* cubic ScCd in Pm-3m, in the AuCd lattice: AM05 density of states within about 0.2 eV of the Fermi level 1.182 states/eV per atom, mean Fermi velocity 2.873 10⁵ m/s
* tetragonal vanadium(IV) oxide (VO2) in P42/mnm, in the SnO2 lattice: PBEsol density of states within about 0.2 eV of the Fermi level 1.063 states/eV per atom, spin polarisation near the Fermi level 100 %, largest spin moment on one atom 1.192 μB